Computed values

compound & symmetry & case & theory & formation energy [eV/atom] \\
\hline
Ni8Pd & I4/mmm & - & DFT-r2SCAN & 0.02 \\
Ga5Ge2 & Aem2 & no spin & DFT-r2SCAN & 0.02 \\
SrZn$_{2}$MoN$_{4}$ & P4$_{1}$2$_{1}$2, #92 & - & DFT-r2SCAN & -0.58 \\
CaSn$_{2}$ & R$\bar{3}$m, #166 & - & DFT-r2SCAN & -0.55 \\
Nb$_{4}$Fe$_{2}$Ge & P6/mmm, #191 & - & DFT-PBEsol & -0.27 \\
KMnMoO$_{4}$F & Pna2$_{1}$, #33 & - & DFT-r2SCAN & -2.36 \\
LaCoInO$_{5}$ & Pbam, #55 & - & r2SCAN+U & -2.16 \\
MnAl$_{3}$N$_{4}$ & Pm, #6 & - & DFT-r2SCAN & -1.25 \\
Y2Mg4C3Se & P-3m1 & - & r2SCAN+rVV10 & -0.50 \\
YNi$_{2}$Au$_{3}$ & Pca2$_{1}$, #29 & - & DFT-r2SCAN & -0.44 \\
Mn$_{2}$RuP$_{3}$ & Pnma, #62 & - & DFT-r2SCAN & -0.60 \\
BiGaO$_{3}$ & Cm, #8 & - & DFT-r2SCAN & -1.67 \\